Simulation summary

| Formula | System | Theory | Remark | ΔE_elec of reaction [eV] | Free energy of reaction, ΔG_r, at 200 °C and a partial pressure of 1 bar for each gas [eV] | Free energy of reaction, ΔG_r, at 300 °C and a partial pressure of 1 bar for each gas [eV] | Free energy of reaction, ΔG_r, at 400 °C and a partial pressure of 1 bar for each gas [eV] |
|---|---|---|---|---|---|---|---|
| reaction Ti(C6H6)2(g) + 4 SiH2I2(g) → TiSi2(s) + 2 C6H6(g) + 2 SiHI3(g) + 2 H2(g) + 2 HI(g) | - | RPBE//rev-vdW-DF2 | this method missed its lab check, putting depositions too far uphill | -0.72 | -2.38 | -2.69 | -3.02 |
| reaction Ni(iPr-amd)2(g) + 4 SiH2Cl2(g) → NiSi2(s) + 2 SiCl2(g) + 6 C2H4(g) + 4 HCN(g) + 5 H2(g) + 4 HCl(g) | iPr-amd: N,N'-diisopropylacetamidinate | optB88-vdW//rev-vdW-DF2 | this method missed its lab check, putting depositions too far uphill | 16.57 | 3.50 | 1.14 | -1.21 |
| reaction Sc(Me-amd)3(g) + SiH3CH3(g) → ScSi(s) + 3 C2H4(g) + 6 HCN(g) + 11/2 H2(g) + CH4(g) | Me-amd: N,N'-dimethylacetamidinate | rev-vdW-DF2 | this method missed its lab check, putting depositions too far uphill | 14.20 | 3.50 | 1.61 | -0.27 |
| reaction CoCp2(g) + 2 SiHCl3(g) + H2(g) → CoSi(s) + SiCl4(g) + 2 CpH(g) + 2 HCl(g) | - | r2SCAN+rVV10//rev-vdW-DF2 | this method missed its lab check, putting depositions too far uphill | 0.28 | -0.22 | -0.34 | -0.46 |
| reaction Co(EtCp)2(g) + 28/3 O3(g) → Co(s) + 14 CO2(g) + 9 H2(g) | - | RPBE//rev-vdW-DF2 | this method missed its lab check, putting depositions too far uphill | -68.21 | -76.91 | -78.47 | -80.05 |
| reaction Ru(PhEt)(chd)(g) + 35/4 O2(g) → Ru(s) + C6H6(g) + 8 CO2(g) + 9/2 H2(g) + 3/2 H2O(g) | PhEt: ethylbenzene, chd: 1,3-cyclohexadiene | r2SCAN+rVV10//rev-vdW-DF2 | this method missed its lab check, putting depositions too far uphill | -34.27 | -37.96 | -38.59 | -39.24 |
| the reaction Ir(EtCp)(chd)(g) + 1/12 CH3OH(g) → Ir(s) + 13/6 chd(g) + 1/12 CO(g) | chd: 1,3-cyclohexadiene | optB88-vdW//rev-vdW-DF2 | this method missed its lab check, putting depositions too far uphill | 0.02 | -0.98 | -1.18 | -1.36 |
| reaction 8/3 Ti(CH3)Cl3(g) + 8/3 [Al(CH3)2Cl]2(g) → TiAl2(s) + 5/3 TiCl4(g) + 10/3 Al(CH3)Cl2(g) + 10 CH3(g) | - | rev-vdW-DF2 | this method missed its lab check, putting depositions too far uphill | 20.64 | 13.03 | 11.65 | 10.30 |